Calculated properties

| Crystal | Symmetry | Case | Method | Remark | Formation energy [eV per atom] |
|---|---|---|---|---|---|
| Sn4Ge3PbSi2 | R3m | - | vdW-DF3-opt1 | doubtful: it includes the strain energy of another functional's geometry | 0.2 |
| CdY3C | #221 | - | DFT-PBEsol | - | -0.4 |
| YBiCu2O4 | #164 | 1 + 1 superlattice | SevenNet-l3i5+D3(BJ) (machine-learned potential) | - | -1.6 |
| Na2CdGeSeS3 | #8 | - | DFT (LDA) | doubtful: it includes the strain energy of another functional's geometry | -0.8 |
| Ti2TaBi | #123 | - | MS-B86bl | - | -0.1 |
| Sr4Ag | #221 | - | MS2 | - | 0.0 |
| L12 CrPd3 | #221 | - | DFT (r2SCAN) | not the ground state | -0.1 |
| Ba2PdAgC | #123 | - | optB88-vdW | doubtful: it includes the strain energy of another functional's geometry | -0.2 |